Computed values

At the PBEsol+DMFT level, Rb2MgMnF6 (P4/mmm) (remark: not the ground state) shows a maximum dynamically screened moment of a d shell in the paramagnetic state of 4.914 μB and a max. instantaneous d moment of 4.923 μB.
At the PBEsol level, Mn2Pd3AgAu5 (Cm) shows an average distance from Au to its 12 nearest neighbors of 2.810 angstrom and an average distance from Ag to its 12 nearest neighbors of 2.820 angstrom.
At the rMS-RPBEl level, ZrNiSi(001) surface (I4/mmm) (6.5 Å film) shows a workfunction of 2.75 eV.
At the GW (G₀W₀@r2SCAN) level, a P atom occupying an O lattice site (PO) (site 2 of 2) in MgSeO3 (Pnma) (1 in 24) shows a theoretical E_gap (HOMO-LUMO) of 2.372 eV.
According to HSE06, CoNiCu4(010) surface (Cm) (7.4 Å film) has a DOS within ~0.2 eV of E_F of 0.222 states/eV per atom, a spin polarization P close to the Fermi level of 2.32 % and a maximum local spin moment of 2.041 μB.
At the PBEsol level, ordered Hg0.75Zn0.25Se (I-42m) shows a B_0 of 55 GPa.
According to rev-vdW-DF2, Ag substituting for Pt in Sr2PtH4 (I4/mmm) (1 in 5) has a theoretical largest eigenvalue gap in the neighborhood of the Fermi level of 1.260 eV and a theoretical E_gap (HOMO-LUMO) of 0.000 eV.
At the vdW-DF3-opt1 level, a Se atom occupying a Bi lattice site (SeBi) in hexagonal K3Bi (P63/mmc) (1 in 6) shows a theoretical E_gap (HOMO-LUMO) of 0.000 eV.
According to r2SCAN+SOC, CaPdIn2(001) surface (Cmcm) (15.5 Å film) has a theoretical bandgap energy of 0.00 eV.
At the r2SCAN+SOC level, Ba2CuO3 (Immm) (remark: doubtful: a missing or small moment may come from starting with too little spin, or none) shows a DOS within ~0.4 eV of E_F of 0.123 states/eV per atom.
At the LDA level, a vanadium atom occupying a Mo lattice site in MoNi2Si3 (Pmc21) (1 in 4) shows a DOS within ~0.4 eV of E_F of 0.304 states/eV per atom.
At the r2SCAN level, FeSi2(101) surface (P4/mmm) (9.5 Å film) shows a DOS within ~0.2 eV of E_F of 0.284 states/eV per atom.